{"formula": "hydroxylated bixbyite In2O3(111) surface with 3.4 bridging OH/nm²", "case": "band of the rock of CH3 bonded to Si (mixed with the antisymmetric Si-C stretch of CH3 bonded to Si; the 3rd highest in wavenumber of 3 such; 3 modes per cell) at the reacting site after the step O-H* + SiMe3(NMe2) → O-SiMe3* + HNMe2, cell area 1.8 nm²", "xc": "r²SCAN+rVV10", "remark": "such values missed their lab check in r2SCAN+rVV10; noisy force constants; the product may have lower forms", "position of the band's lowest-lying mode in the harmonic approximation [cm⁻¹]": 664, "maximum harmonic wavenumber among the band's modes [cm⁻¹]": 686}
{"formula": "bare ruthenium (0001) substrate", "case": "band of the symmetric C-H stretch of CH3 bonded to N (4 modes per cell) at the reacting site after the step Hf(NMe2)4 → Hf(NMe2)3* + NMe2*, cell area 1.0 nm²", "xc": "r²SCAN+rVV10", "remark": "such values missed their lab check in r2SCAN+rVV10; the product may have lower forms", "position of the band's lowest-lying mode in the harmonic approximation [cm⁻¹]": 2879, "maximum harmonic wavenumber among the band's modes [cm⁻¹]": 2916}
{"formula": "(0001)-oriented β-Si3N4 with 6.0 NH2 and 6.0 NH surface species per nm²", "case": "band of the antisymmetric deformation of CH3 bonded to N (8 modes per cell) at the reacting site after the step N-H* + HfCp(NMe2)3 → N-Hf(C5H5)(NMe2)2* + HNMe2, cell area 1.5 nm²", "xc": "r²SCAN+rVV10", "remark": "such values missed their lab check in r2SCAN+rVV10; the product may have lower forms", "position of the band's lowest-lying mode in the harmonic approximation [cm⁻¹]": 1457, "maximum harmonic wavenumber among the band's modes [cm⁻¹]": 1503, "ω_harm for an E-field along the surface normal [cm⁻¹]": 1494, "IR frequency in the harmonic approximation, with the E-field along the surface [cm⁻¹]": 1479}
{"formula": "(2×1)-reconstructed Si(100) surface with each dimer atom capped by a single H", "case": "band of the rock of CH2 bonded to C and N (mixed with the rock of CH3 bonded to C; 3 modes per cell) at the reacting site after the step Si-H* + Hf(NEtMe)4 → Si-Hf(NEtMe)3* + HNEtMe, cell area 1.2 nm²", "xc": "r²SCAN+rVV10", "remark": "the product may have lower forms", "position of the band's lowest-lying mode in the harmonic approximation [cm⁻¹]": 789, "maximum harmonic wavenumber among the band's modes [cm⁻¹]": 797}
{"formula": "NH2-functionalized (101) face of α-cristobalite SiO2 (4.9 groups/nm²)", "case": "band of the symmetric N-H stretch of NH2 bonded to Si (4 modes per cell) at the reacting site after the step N-H* + HfCl4 → N-HfCl3* + HCl, cell area 1.6 nm²", "xc": "r²SCAN+rVV10", "remark": "such values missed their lab check in r2SCAN+rVV10; one of several forms of this termination; the product may have lower forms", "position of the band's lowest-lying mode in the harmonic approximation [cm⁻¹]": 3466, "maximum harmonic wavenumber among the band's modes [cm⁻¹]": 3488, "ω_harm for an E-field along the surface normal [cm⁻¹]": 3474, "IR frequency in the harmonic approximation, with the E-field along the surface [cm⁻¹]": 3468}
{"formula": "Ge(100)-(2×1), with one OH and one H on each dimer, and every OH on the same side of the row", "case": "band of the Ge-O stretch of OH bonded to Ge (2 modes per cell) at the reacting site after the step O-H* + SiMe3(NMe2) → O-SiMe3* + HNMe2, 1.3 nm² cell", "xc": "r²SCAN+rVV10", "remark": "the product may have lower forms", "position of the band's lowest-lying mode in the harmonic approximation [cm⁻¹]": 652, "maximum harmonic wavenumber among the band's modes [cm⁻¹]": 656}
{"formula": "OH-terminated α-Al2O3(0001) with 15.3 bridging OH nm⁻²", "case": "band of the umbrella of CH3 bonded to Si (3 modes per cell) at the reacting site after the step O-H* + SiMe3Cl → O-SiMe3* + HCl, cell area 1.4 nm²", "xc": "r²SCAN+rVV10", "remark": "such values missed their lab check in r2SCAN+rVV10; the product may have lower forms", "position of the band's lowest-lying mode in the harmonic approximation [cm⁻¹]": 1233, "maximum harmonic wavenumber among the band's modes [cm⁻¹]": 1259, "ω_harm for an E-field along the surface normal [cm⁻¹]": 1255, "IR frequency in the harmonic approximation, with the E-field along the surface [cm⁻¹]": 1243}
{"formula": "AlN(10-10), with one F on each top Al and one H on each top N", "case": "band of the antisymmetric Al-N stretch of NH bonded to three Al (mixed with the skeletal bend at NH bonded to three Al; skeletal bend at Al bonded to F and three N; 7 modes per cell), 0.9 nm² cell", "xc": "r²SCAN+rVV10", "position of the band's lowest-lying mode in the harmonic approximation [cm⁻¹]": 651, "maximum harmonic wavenumber among the band's modes [cm⁻¹]": 657}
{"formula": "hydroxylated monoclinic HfO2(001), with 7.6 bridging OH per nm²", "case": "band of the rock of CH3 bonded to Si (the highest in wavenumber of 3 such; 3 modes per cell) at the reacting site after the step O-H* + SiMe3(NMe2) → O-SiMe3* + HNMe2, 1.1 nm² cell", "xc": "r²SCAN+rVV10", "remark": "such values missed their lab check in r2SCAN+rVV10; the product may have lower forms", "position of the band's lowest-lying mode in the harmonic approximation [cm⁻¹]": 827, "maximum harmonic wavenumber among the band's modes [cm⁻¹]": 857}
{"formula": "hydroxylated monoclinic ZrO2(-111), with 4.5 bridging OH per nm²", "case": "band of the O-H stretch of OH bonded to two Zr (5 modes per cell) at the reacting site before the step O-H* + HfCl4 → O-HfCl3* + HCl, 1.3 nm² cell", "xc": "r²SCAN+rVV10", "remark": "such values missed their lab check in r2SCAN+rVV10", "position of the band's lowest-lying mode in the harmonic approximation [cm⁻¹]": 3745, "maximum harmonic wavenumber among the band's modes [cm⁻¹]": 3777}
{"formula": "cubic (zinc-blende) ZnS(110) with H2S adsorbed two-thirds molecularly and one-third dissociatively as SH and H, at one molecule per surface Zn site", "case": "band of the Zn-S stretch of SH bonded to Zn (2 modes per cell), cell area 1.2 nm²", "xc": "r²SCAN+rVV10", "position of the band's lowest-lying mode in the harmonic approximation [cm⁻¹]": 300, "maximum harmonic wavenumber among the band's modes [cm⁻¹]": 306}
{"formula": "bare molybdenum (110) substrate", "case": "band of the in-plane vibration of H bonded to three Mo (mixed with the up-and-down vibration of H bonded to three Mo; 2 modes per cell) at the reacting site after the step NH3 → NH2* + H* (NH3 dissociates at a bond to H), cell area 1.1 nm²", "xc": "r²SCAN+rVV10", "remark": "such values missed their lab check in r2SCAN+rVV10; the product may have lower forms", "position of the band's lowest-lying mode in the harmonic approximation [cm⁻¹]": 797, "maximum harmonic wavenumber among the band's modes [cm⁻¹]": 827}
{"formula": "OH-terminated 4H-SiC(0001) (one OH per surface Si atom)", "case": "band of the Si-C stretch of CH3 bonded to Si (mixed with the rock of CH3 bonded to Si; 2 modes per cell) at the reacting site after the step O-H* + SiMe3(NMe2) → O-SiMe3* + HNMe2, cell area 1.0 nm²", "xc": "r²SCAN+rVV10", "remark": "an idealized termination; the product may have lower forms", "position of the band's lowest-lying mode in the harmonic approximation [cm⁻¹]": 670, "maximum harmonic wavenumber among the band's modes [cm⁻¹]": 680}
{"formula": "GaN(10-10), with one NH2 on each top Ga and one H on each top N", "case": "band of the N-H stretch of weakly hydrogen-bonded NH bonded to three Ga (6 modes per cell), 1.0 nm² cell", "xc": "r²SCAN+rVV10", "position of the band's lowest-lying mode in the harmonic approximation [cm⁻¹]": 3327, "maximum harmonic wavenumber among the band's modes [cm⁻¹]": 3331}